First-principles data

Within PBE0-D3(BJ)//ωB97X-D3(BJ), the gas-phase dissociation ZnCl(NC4H8) → ZnCl + NC4H8 (ligand: pyrrolidino) (remark: not checked against measurements) is found to have a D_0 of 2.63 eV.

Within ωB97M-V//PBE0-D3(BJ), the gas-phase reaction InCp3 + H2O → InCp2(OH) + CpH (remark: not checked against measurements; the saddle lies below the separated products; the barrier from the reactants' complex may be much higher) is found to have a Δ‡H (one step, 298 K, from separated reactants) of 15.2 kJ/mol, a GTS − ΣG(separated reactants) at 298 K and 1 bar, one step of 69 kJ/mol, a GTS − ΣG(separated reactants) at 500 K and 1 bar, one step of 106 kJ/mol and a GTS − ΣG(separated reactants) at 700 K and 1 bar, one step of 142 kJ/mol.

SiCl4 adsorbed on the (110) facet of tetragonal-phase MoSi2 terminated by molybdenum and silicon was studied in rev-vdW-DF2 (remark: this method missed its lab check), where its surface binding energy of the adsorbate, Eb (negative if bound) equals -1.82 eV and its reaction energy to form it from the gases HCl, SiH4 and H2 equals -4.98 eV.

The reaction [C4H10N]* + HfCl4 → Cl* + [C4H10N]HfCl3 at a full inhibitor layer of butylamine (bound by BuNH2 + OH* → C4H10N* + H2O; 4.2 per nm²), less one molecule per cell, on amorphous HfO2 with 6.7 OH per nm² (1.19 nm² cell, gas at 10 Pa) was studied in transition-state theory on ωB97M-V//r2SCAN+rVV10 (remark: not checked against measurements; from a constrained structure, not a true saddle; in the adsorbed product the ligand only bridges to the surface; one patch of a glass that a learned potential made; the constraint may raise the top; the products lie above the transition state; with estimated vibrations), where its log10 of the net turnover frequency in s⁻¹ at 150 °C, neglecting competing reactions equals -4.6, its log10 of the net turnover frequency in s⁻¹ at 250 °C, neglecting competing reactions equals -0.1 and its log10 of the net turnover frequency in s⁻¹ at 350 °C, neglecting competing reactions equals 2.9.

Within PBEsol, wurtzite-structure AlN with 8.33% of its cation sites occupied by La ((0001) film under +3% biaxial strain, one quasirandom Al44La4N48 supercell, lowest of the unconstrained polarization-reversal paths found, 48 f.u. reversed) (remark: not checked against measurements) is found to have a switching barrier Eb of 55.5 meV per formula unit.

Sn on Zr's site in monoclinic ZrO2 (P21/c) (neutral, 1e20 defects/cm³, averaged over directions) was studied in r2SCAN + T-matrix and Boltzmann transport (remark: this method missed its lab check; the host's anharmonic force constants fit less well than usual), where its relative decrease in lattice thermal conductivity κL at room temperature equals 8.6 % and its defect contribution to the thermal resistivity at room temperature equals 8.7 m K/kW.

Within ωB97M(2)//PBE0-D3(BJ), the gas-phase reaction AsF3 → AsF2 + F is found to have a bond dissociation enthalpy at 298 K of 486.0 kJ/mol.

I on W's site in W (Im-3m) was studied in r2SCAN + defect scattering theory (remark: spin-orbit coupling would change it), where its specific residual resistivity (dilute limit) equals 9.74 μΩ cm per at.%.

Within scalar-relativistic r2SCAN, a free pair of neutral helium and molybdenum atoms (ΔE = E_pair − ΣE_atom, lowest electronic state identified) (remark: not checked against measurements) is found to have a two-body interaction energy at 2.2 Å separation of 0.380 eV, a two-body interaction energy at 2.4 Å separation of 0.238 eV, a two-body interaction energy at 2.6 Å separation of 0.150 eV, a two-body interaction energy at 2.8 Å separation of 0.094 eV and a two-body interaction energy at 3 Å separation of 0.058 eV.

One H2O molecule in a-Al3O3N (lowest-energy solute site in one amorphous cell, centred 2.27 Å from the nearest atom of the solute-free host, minimum solute–host separation r(H–O) = 1.58 Å) was studied in r2SCAN+rVV10 (remark: not checked against measurements; a learned potential made the glass; for the intact gas, which may also react with the glass), where its E_sol (vs. free gas, < 0 if bound) equals -0.71 eV and its solution-energy zero-point correction ΔE_ZPE equals 0.14 eV.

AlH2(N(CH3)2) adsorbate on the Al-terminated (110) surface of Al3Ti was studied in detailed balance with unit sticking on rev-vdW-DF2 (remark: this method missed its lab check on binding energies; some starts fell apart, so it may be short-lived), where its log10 k_des(200 °C) in s⁻¹ equals -5.4, its log10 k_des(300 °C) in s⁻¹ equals -1.4 and its log10 k_des(400 °C) in s⁻¹ equals 1.5.

one Ar atom on free-standing monolayer 1H-MoS2 with two neighbouring S vacancies in the upper face (in its physisorption well on the upper side) was studied in r2SCAN+rVV10, where its height above the sheet's mid-plane equals 4.07 Å, its lateral dist. to defect center equals 1.64 Å, its Bader charge on Ar equals -0.01 e, its d_min(guest Ar–sheet S) equals 3.85 Å, its d_min(guest Ar–sheet Mo) equals 4.39 Å and its max. atomic displacement (sheet) equals 0.00 Å.

A Ga atom (bonded to 4 O; 2.86 Å from the defect) at an O vacancy holding one H (charge +1; as H on metal; the missing O was bonded to 1 In and 2 Ga; nearest metals Ga at 1.9 Å, In at 2.5 Å, Ga at 2.9 Å, Ga at 2.9 Å and Ga at 3.3 Å) in amorphous In-Ga-Zn oxide (In:Ga:Zn = 1:4:1) was studied in LAK on r2SCAN geometries (remark: such values missed their lab check; a learned potential made the glass), where its NQCC C_Q for Ga-71 equals 56.4 MHz.

Within r2SCAN+rVV10, hexafluoroacetylacetone (enol) adsorbed on α-cristobalite SiO2(101) with 2.4 OSiMe3 and 2.4 OH per nm² (coverage 0.61 per nm², reacted: C6H5O2F6 (with CH3 from the surface, on Si), 1 O-H bond opened and 1 O-H bond formed) (remark: not checked against measurements; one of several forms of this termination; other products may be lower) is found to have an energy of reactive adsorption from the gas phase, negative for exothermic adsorption of -1.78 eV.

the aqueous-phase reaction of HF2⁻ with the hydrogen-terminated Si9 cluster of Si(100) that cleaves the SiH-Si bond under the surface dimer (3 additional explicit water molecules, 1 M etchant, direct pathway without adduct formation) was studied in ωB97M-V/C-PCM//B3LYP-D4 (remark: this method missed its lab check; the change with temperature is unreliable; a lower path may exist), where its log10 of the per-bond transition state theory rate in s⁻¹ at 80 °C in 1 M etchant equals -5.6.

Within vdW-DF2, AsH3 on NH-terminated TiN(111), with 1 ML NH in the next-layer N sites (molecular adsorption, coverage 1.08 nm⁻²) (remark: not checked against measurements; an idealized termination) is found to have an adsorption energy, negative when adsorption is favourable of -0.22 eV.

Within scalar-relativistic PBE0, a free pair of neutral niobium and tantalum atoms (ΔE = E_pair − ΣE_atom, lowest electronic state identified) (remark: not checked against measurements) is found to have a two-body interaction energy at 0.35 Å separation of 10039.6 eV, a two-body interaction energy at 0.4 Å separation of 6882.6 eV, a two-body interaction energy at 0.45 Å separation of 4826.6 eV, a two-body interaction energy at 0.5 Å separation of 3399.8 eV, a two-body interaction energy at 0.6 Å separation of 1781.0 eV and a two-body interaction energy at 0.7 Å separation of 1009.7 eV.

Within r2SCAN+rVV10//rev-vdW-DF2, the reaction Co(tmeda)Cl2* + Si* → Co(tmeda)Cl* + SiCl* on Co/Si-terminated CoSi(100) precovered with 14.1 Si per nm² (1.56 nm² cell, tmeda: tetramethylethylenediamine) (remark: the same calculation in rev-vdW-DF2 missed its lab check on clean surfaces' barriers; the surface itself rearranges; an adsorbed state may be short-lived; the energy of spin polarization is rev-vdW-DF2's; the slab's lower magnetic state isn't used) is found to have an Ea relative to separately adsorbed reactants of 0.74 eV.

Within r2SCAN+rVV10, a regular Si-O bond near the interface of SiO2 on Si0.75Ge0.25(001) strained to Si (0.6 Å into the Si0.75Ge0.25 from interface 1, total charge 0, reaction: Si-O + H2 → Si-H + H-O) (remark: one path at one site in one model; the reactants have a lower arrangement; not checked against measurements) is found to have an initial-state energy on the reaction path, measured from the bare neutral site and isolated H2 of 0.12 eV.

Ga-substituted Pbca Hf0.5Zr0.5O2 (antipolar orthorhombic), Ga/(all cations) = 6.25%, compensating O vacancy site fraction = 1.56% (epitaxial constraint: polar phase (001), biaxial strain +3%, orientation of lowest energy for this phase, 1 SQS, Hf15Zr15Ga2O63) was studied in r2SCAN+rVV10, where its effective CN of O equals 3.3 and its average length of bonds to O equals 2.143 Å.

Within r2SCAN ΔSCF on r2SCAN+rVV10 geometries, an O atom (bonded to H and S; donating an H bond to O) of intact adsorbed MeSO3H on (2×2)-O/Ru(0001) (0.25 ML, hcp hollow) (surface coverage 0.99 nm⁻²) (remark: its lab check passed, but had no case like this; at best metastable, as a reacted form is lower) is found to have an O 1s core-level binding energy relative to EF (calibrated against one experimental peak) of 533.08 eV.

Within PBEsol, a Cl dopant on a N site (ClN) in wurtzite gallium nitride (P63mc, hexagonal) (q = +2) is found to have a d(Cl–Ga) for the 3 closest Ga atoms of 2.34 Å, a force constant k of the Cl–Ga stretch (3 nearest Ga atoms) of 3.9 eV/Å², an interatomic distance r(Cl–Ga) to the 4th closest Ga atom of 2.39 Å and a bond-stretching force constant k between Cl and its 4th closest Ga atom of 2.9 eV/Å².

Within r2SCAN-D4//PBE0-D3(BJ), the gas-phase reaction SiMe3(NiPr2) → SiMe3 + NiPr2 (remark: not checked against measurements) is found to have a bond dissociation enthalpy at 298 K of 344.8 kJ/mol.

An In atom (bonded to 6 O; to 5 O without the defect; 3.66 Å from the defect) at interstitial H (charge -1; as a hydroxyl; nearest metals Zn at 2.5 Å, Zn at 2.6 Å, Ga at 2.7 Å, Zn at 2.8 Å and Ga at 3.2 Å) in non-crystalline InGaZnO4 formed by cooling at 3 kelvin per picosecond was studied in HSE06 on r2SCAN geometries (remark: such values missed their lab check, which had only other elements; a learned potential made the glass; metals trap two of the electrons, and in HSE06 such forms are almost never as stable as charge +1; includes a lasting rearrangement of the glass), where its ¹¹⁵In quadrupolar coupling constant C_Q equals 246 MHz.

Within ωB97M-V/SMD//B3LYP-D4, the intermediate in the aqueous oxidation of the Ge-Ge bond of Ge(GeH3)(OH)2-GeH3 (a cluster model of germanium) by ClO⁻ (3 further explicit waters, etchant at 1 mol/L, multistep oxidation; at this point: adduct) is found to have a Wiberg bond index of the Ge–Ge bond to the leaving group of 0.91, an IAO charge on the central Ge atom of 0.91 e and a leaving-germanium IAO charge of 0.23 e.

Within DD-r2SCAN + one-dimensional multiphonon theory with HSE06 coupling, Ca on Al's site in wurtzite AlN (P63mc) (net spin 1 μB at charge 0 and 0 μB at charge -1) (remark: from an extrapolated curve; near or past the s-wave limit, so it only shows fast capture; depends on where the coupling is taken; such values missed their lab check badly, and real capture can be far faster) is found to have a hole capture cross-section σp at room temperature via direct multiphonon emission, defect charge q = -1 before capture of 1.6e-15 cm².

Within B2GP-PLYP-D3(BJ)//ωB97X-D3(BJ), the gas-phase DEA channel Pt(CO)2(OH2) + e⁻ → Pt(CO)(OH2)⁻ + CO (remark: not checked against measurements) is found to have a 0 K thermochemical threshold energy of 0.44 eV.

the product complex of the gas-phase protolysis RuCp2 + HCOOH → Ru(HCOO)Cp + CpH (singlet) was studied in PBE0-D3(BJ)//ωB97X-D3(BJ) (remark: not checked against measurements), where its ΔH_298 with respect to the isolated reactants equals 97.6 kJ/mol.

An ordered monolayer of the carboxylic acid C13H10O2 (R-COOH → RCOO* + ½ H2, R = biphenyl-4-yl) on (111) face of bare copper was studied in rev-vdW-DF2 (remark: not checked against measurements; a small difference, which magnifies errors), where its reaction energy per additional molecule as coverage goes from 3.64 to 4.55 nm⁻² (negative if favourable) equals -1.6 eV and its reaction energy per additional molecule as coverage goes from 4.55 to 5.21 nm⁻² (negative if favourable) equals -0.1 eV.

Within transition-state theory on ωB97M(2)//PBE0-D3(BJ), the gas-phase reaction TaF4(OEt) → TaF4(OH) + C2H4 (remark: not checked against measurements) is found to have a common logarithm of the unimolecular rate coefficient in the high-pressure limit (s⁻¹), 200 °C of -10.6, a common logarithm of the unimolecular rate coefficient in the high-pressure limit (s⁻¹), 300 °C of -6.4 and a common logarithm of the unimolecular rate coefficient in the high-pressure limit (s⁻¹), 400 °C of -3.4.

Within rev-vdW-DF2, the elementary step cyclo[CH(SiH3)CHCHCHCH]_ads → Cp_ads + SiH3_ads at the silicon-terminated TaSi2(10-12) surface (remark: this method missed its lab check) is found to have a transition-state energy referenced to the vapour-phase reactant of -0.89 eV.

Within r2SCAN ΔSCF, an O atom (of a hydroxyl; neighbours In at 2.19 Å (which has 5 O), In at 2.25 Å (5 O), In at 2.54 Å (6 O); H at 0.978 Å; 0.98 Å from the defect) at interstitial H (charge +1; as a hydroxyl; nearest metals In at 2.6 Å, In at 2.6 Å, In at 2.6 Å, In at 3.1 Å and In at 3.5 Å) in amorphous In2O3 (remark: a learned potential made the glass; without the cell's charged background, about 0.2 eV higher per unit of positive charge) is found to have an O 1s XPS binding energy shift vs. the mean over O atoms in the defect-free film of 1.77 eV.